Computed values

La2H4S [R-3m] by r²SCAN → mean Bader charge (La) 1.89 e, mean Bader charge (H) -0.62 e, mean Bader charge (S) -1.29 e
Sr4MnRuO8 [No. 123] by r2SCAN+U → mean Bader charge (Sr) 1.59 e, mean Bader charge (Mn) 1.94 e, mean Bader charge (Ru) 1.90 e, mean Bader charge (O) -1.28 e
Tl2B12H12 [Fm-3] by r²SCAN → mean Bader charge (Tl) 0.81 e, mean Bader charge (B) 0.50 e, mean Bader charge (H) -0.64 e
Ce3In5 [No. 63] by r²SCAN → mean Bader charge (Ce) 1.30 e, mean Bader charge (In) -0.78 e
La3Rh2 [No. 148] by r²SCAN → mean Bader charge (La) 1.09 e, mean Bader charge (Rh) -1.64 e
LaMgCo2Ge2 [No. 99] by r²SCAN → mean Bader charge (La) 1.37 e, mean Bader charge (Mg) 1.46 e, mean Bader charge (Co) -0.42 e, mean Bader charge (Ge) -1.00 e
Fe5Ni3 [No. 69] by r²SCAN → mean Bader charge (Fe) 0.21 e, mean Bader charge (Ni) -0.36 e
SrMg2Ag2 [No. 139] by r²SCAN → mean Bader charge (Sr) 1.39 e, mean Bader charge (Mg) 1.28 e, mean Bader charge (Ag) -1.98 e
Cu3Co3Te2O16 [No. 1] by r2SCAN+U → mean Bader charge (Cu) 1.47 e, mean Bader charge (Co) 1.56 e, mean Bader charge (Te) 3.36 e, mean Bader charge (O) -0.99 e
C5H9N3 [No. 14] by r2SCAN+rVV10 → mean Bader charge (C) 0.61 e, mean Bader charge (H) 0.08 e, mean Bader charge (N) -1.26 e
CrV2Te3Se [No. 8] by r²SCAN → mean Bader charge (Cr) 1.02 e, mean Bader charge (V) 1.18 e, mean Bader charge (Te) -0.78 e, mean Bader charge (Se) -1.06 e
MgCoAs2O7 [No. 14] by r2SCAN+U → mean Bader charge (Mg) 1.78 e, mean Bader charge (Co) 1.47 e, mean Bader charge (As) 2.88 e, mean Bader charge (O) -1.29 e
potassium lanthanum ferrocyanide [No. 163] by r²SCAN → mean Bader charge (K) 0.89 e, mean Bader charge (La) 2.29 e, mean Bader charge (Fe) 1.06 e, mean Bader charge (C) 0.88 e, mean Bader charge (N) -1.59 e
C22H16N2O2 [P-1] by r2SCAN+rVV10 → mean Bader charge (C) 0.16 e, mean Bader charge (H) 0.10 e, mean Bader charge (O) -1.23 e, mean Bader charge (N) -1.36 e
LiCa2InO4 [No. 10] by r²SCAN → mean Bader charge (Li) 0.91 e, mean Bader charge (Ca) 1.52 e, mean Bader charge (In) 1.83 e, mean Bader charge (O) -1.45 e
ZnMn2F6 [No. 58] by r2SCAN+U → mean Bader charge (Zn) 1.51 e, mean Bader charge (Mn) 1.66 e, mean Bader charge (F) -0.81 e
Sr3Ti2TaO9 [No. 164] by r2SCAN+U → mean Bader charge (Sr) 1.63 e, mean Bader charge (Ti) 2.26 e, mean Bader charge (Ta) 2.91 e, mean Bader charge (O) -1.37 e
CaLaMg14 [No. 187] by r²SCAN → mean Bader charge (Ca) 1.16 e, mean Bader charge (La) -0.97 e, mean Bader charge (Mg) -0.01 e
Sr2MgRh4Sn3 [No. 115] by r²SCAN → mean Bader charge (Sr) 1.40 e, mean Bader charge (Mg) 1.50 e, mean Bader charge (Rh) -1.16 e, mean Bader charge (Sn) 0.12 e
Pt3In2Ge [No. 63] by r²SCAN → mean Bader charge (Pt) -0.80 e, mean Bader charge (In) 0.88 e, mean Bader charge (Ge) 0.65 e
NaCl-type promethium mononitride by r²SCAN → mean Bader charge (Pm) 1.85 e, mean Bader charge (N) -1.85 e
Ca3Y [No. 187] by r²SCAN → mean Bader charge (Y) -1.39 e
Sc2V4Ga3C3 [No. 15] by r²SCAN → mean Bader charge (Sc) 1.60 e, mean Bader charge (V) 1.22 e, mean Bader charge (Ga) -0.84 e, mean Bader charge (C) -1.85 e
Fr2PbI2Cl2 [No. 139] by r2SCAN+rVV10 → mean Bader charge (Fr) 0.85 e, mean Bader charge (Pb) 1.20 e, mean Bader charge (I) -0.71 e, mean Bader charge (Cl) -0.75 e
NpH2Br8 [No. 12] by r2SCAN+rVV10 → mean Bader charge (Np) 2.10 e, mean Bader charge (H) 0.16 e, mean Bader charge (Br) -0.30 e
La3MgCo8 [No. 156] by r²SCAN → mean Bader charge (La) 1.08 e, mean Bader charge (Mg) 1.51 e, mean Bader charge (Co) -0.59 e
InSn2S4 [No. 65] by r²SCAN → mean Bader charge (In) 1.42 e, mean Bader charge (Sn) 1.22 e, mean Bader charge (S) -0.97 e
Na2LaBiSe4 [No. 10] by r2SCAN+rVV10 → mean Bader charge (Na) 0.86 e, mean Bader charge (La) 1.84 e, mean Bader charge (Bi) 1.19 e, mean Bader charge (Se) -1.19 e
IrAsS [Pca21] by r²SCAN → mean Bader charge (Ir) 0.12 e, mean Bader charge (As) 0.38 e, mean Bader charge (S) -0.49 e
Tl2Cd3F8 [No. 12] by r²SCAN → mean Bader charge (Tl) 0.90 e, mean Bader charge (Cd) 1.48 e, mean Bader charge (F) -0.78 e
CrNbSe4 [No. 10] by r2SCAN+rVV10 → mean Bader charge (Cr) 1.21 e, mean Bader charge (Nb) 1.74 e, mean Bader charge (Se) -0.74 e
CaAg3Ge2 [No. 71] by r²SCAN → mean Bader charge (Ca) 1.39 e, mean Bader charge (Ag) -0.22 e, mean Bader charge (Ge) -0.37 e